{"compound": "K2NaTlV2O6F2", "space_group": "P-3m1", "method": "BEEF-vdW", "mass density [g/cc]": 3.56}
{"compound": "GaGeTe", "space_group": "R-3m", "method": "r2SCAN+rVV10", "mass density [g/cc]": 5.39, "cohesive energy (E_coh) [eV atom⁻¹]": 3.48, "expt.": "density 5.46 g/cm³ (rhombohedral, calculated from lattice parameters, X-ray)"}